Simulation summary

r²SCAN run on CsYCdTe3 in Cmcm, No. 63 finished: bulk modulus B = 19 GPa
r2SCAN+rVV10 run on PrRh2Zn9 in I4_1/amd, No. 141 finished: heat of formation = -0.39 eV atom⁻¹